Computed values

Q: What does WC give for a neutral cadmium-site vacancy (site 3 of 3) in MgCd3Te4 in No. 6 (32-atom cell) (remark: doubtful: the moment doesn't fit the electron count, so bands are partly filled on this k-mesh)?
A: The total spin magnetic moment of the cell is 1.176 Bohr magnetons and the highest spin magnetic moment among all atomic sites is 0.216 Bohr magnetons.

Q: What does PBEsol+SOC give for a titanium dopant on an aluminum site (site 2 of 2) in GaAl6P7 in No. 146 (1 in 12)?
A: The total spin magnetic moment of the cell is 0.998 Bohr magnetons, the highest spin magnetic moment among all atomic sites is 0.728 Bohr magnetons and the largest absolute orbital contribution to an atom's magnetic moment is 0.017 Bohr magnetons.

Q: What does r2SCAN+D3(BJ)-ATM give for a phosphorus dopant on a tellurium site in Li8N2Te in No. 109 (1 in 4)?
A: The total spin magnetic moment of the cell is 0.987 Bohr magnetons and the highest spin magnetic moment among all atomic sites is 0.151 Bohr magnetons.

Task: estimate the optPBE-vdW result for a neutral tungsten-site vacancy (6-fold site) in YAgW2O8 in No. 12 (24-atom cell).
Answer: total spin magnetic moment of the cell 2 Bohr magnetons and highest spin magnetic moment among all atomic sites 0.751 Bohr magnetons

Task: estimate the LDA result for a neutral phosphorus-site vacancy (next to 4 In) in In5AlP2As4 in No. 156 (48-atom cell) (remark: doubtful).
Answer: total spin magnetic moment of the cell 0.455 Bohr magnetons and highest spin magnetic moment among all atomic sites 0.033 Bohr magnetons

Task: estimate the PBEsol+SOC result for an arsenic dopant on a selenium site in SiSSe in No. 65 (1 in 16).
Answer: total spin magnetic moment of the cell 0.998 Bohr magnetons, highest spin magnetic moment among all atomic sites 0.344 Bohr magnetons and largest absolute orbital contribution to an atom's magnetic moment 0.013 Bohr magnetons

Q: What does r2SCAN give for a sodium dopant on a lanthanum site in rhombohedral LaGaO3 in No. 167 (1 in 6)?
A: The total spin magnetic moment of the cell is 2 Bohr magnetons and the highest spin magnetic moment among all atomic sites is 0.302 Bohr magnetons.

Task: estimate the PBEsol result for a ruthenium dopant on a silicon site in CdI2-type SiS2 in No. 164 (1 in 9) (remark: doubtful: the moment doesn't fit the electron count, so bands are partly filled on this k-mesh).
Answer: total spin magnetic moment of the cell 1.84 Bohr magnetons and highest spin magnetic moment among all atomic sites 1.029 Bohr magnetons

Q: What does TASK give for Ag substituting for Pb in PbHfO3 in R3c (1 in 6)?
A: The total spin magnetic moment of the cell is 1.013 Bohr magnetons and the highest spin magnetic moment among all atomic sites is 0.201 Bohr magnetons.

Q: What does r2SCAN give for a neutral helium interstitial defect in VAl2Cl8 in No. 15 (44-atom cell)?
A: The total spin magnetic moment of the cell is 12 Bohr magnetons and the highest spin magnetic moment among all atomic sites is 2.604 Bohr magnetons.

Task: estimate the r2SCAN result for a gadolinium dopant on a lanthanum site in LaY5N6 in No. 12 (1 in 4).
Answer: total spin magnetic moment of the cell 7 Bohr magnetons and highest spin magnetic moment among all atomic sites 6.957 Bohr magnetons

Q: What does BLYP give for Re substituting for Mg in zinc-blende MgSe in F-43m (1 in 27)?
A: The total spin magnetic moment of the cell is 0.998 Bohr magnetons and the highest spin magnetic moment among all atomic sites is 0.570 Bohr magnetons.